Calculated properties

PBEsol predicts that a neutral Pd vacancy (next to 12 Pd) in Pd3Ni in P4/mmm (32-atom cell) has a density of states within about 0.4 eV of the Fermi energy of 1.482 states/eV per atom, a DOS spin polarization near E$_F$ of -39.03 %, a net spin magnetisation per cell of 14.1 μB and a max. atomic spin moment m$_s$ of 0.939 μB. PBEsol predicts that the neutral point defect Va$_{\mathrm{Y}}$ (12-fold site) in Bi2 Ga1 Y6 in P-62m (27 atoms per supercell) has a density of states within about 0.4 eV of the Fermi energy of 1.236 states/eV per atom. PBEsol predicts that HfZr5Cu10 in I4/mmm has a density of states within about 0.4 eV of the Fermi energy of 0.629 states/eV per atom and an excess enthalpy over a mechanical mixture of P4/mmm Zr$_3$Cu$_5$ and P4/mmm Hf$_3$Cu$_5$ of -1.725 meV atom⁻¹. PBEsol gives Ir5 Zr1 in P2/m a density of states within about 0.4 eV of the Fermi energy of 0.831 states/eV per atom, a G$_{Hill}$ of 182.3 GPa, a modulus of elasticity (Hill average) of 459.2 GPa, a Voigt-Reuss-Hill Poisson ratio ν$_{VRH}$ of 0.260, a speed of sound (longitudinal, polycrystalline) of 5.357 km/s and a transverse acoustic velocity v$_T$ in polycrystalline form of 3.052 km/s. HSE03 gives the neutral point defect Va$_{\mathrm{C}}$ (site 3 of 4) in C7 Ta6 W1 in C2/m (56 atoms per supercell) a density of states within about 0.4 eV of the Fermi energy of 0.300 states/eV per atom. LDA gives the point defect K$_{\mathrm{Sr}}$ in Pt3 Sn1 Sr2 in R-3m (site fraction 1/8) a density of states within about 0.4 eV of the Fermi energy of 0.434 states/eV per atom. r²SCAN+SOC predicts that Ti substituting for Hf in HfNi2Si2 in P4/nmm (1 in 8) has a density of states within about 0.4 eV of the Fermi energy of 0.434 states/eV per atom. HSE06 gives YbPdPb in P-62m a density of states within about 0.4 eV of the Fermi energy of 0.438 states/eV per atom. rev-vdW-DF2 predicts that the neutral point defect Va$_{\mathrm{S}}$ (next to 2 Ti and 1 W) in Mo1 S8 Ti1 W2 in Pmm2 (24 atoms per supercell) (remark: doubtful: the average over energy may be far from the value at the Fermi level itself, and can even change the other way) has a density of states within about 0.4 eV of the Fermi energy of 0.180 states/eV per atom. r2SCAN gives Au5 Ni3 Pt1 Sc9 in Cm (short dopant–dopant distance) (remark: doubtful: the cells may differ in a second way, such as a distortion that only some of them made, so their differences needn't come from the stated change) a density of states within about 0.4 eV of the Fermi energy of 0.646 states/eV per atom and a pair interaction energy (negative = attractive) of 0.062 eV. r2SCAN gives Fe2 Ga3 Ir4 Pd2 Ti4 Zn1 in Fmm2 a density of states within about 0.4 eV of the Fermi energy of 0.367 states/eV per atom, a DOS spin polarization near E$_F$ of 11.07 %, a max. atomic spin moment m$_s$ of 1.423 μB and an excess enthalpy over a mechanical mixture of P-4m2 Ti$_2$FeIr$_2$PdZn$_2$ and P-4m2 Ti$_2$FeIr$_2$PdGa$_2$ of -25.00 meV atom⁻¹. r²SCAN+rVV10 gives a neutral Hf-on-Fe antisite in Hf2FeCu in Fm-3m (32-atom cell) a density of states within about 0.4 eV of the Fermi energy of 0.712 states/eV per atom, a net spin magnetisation per cell of 0.034 μB and a max. atomic spin moment m$_s$ of 1.500 μB.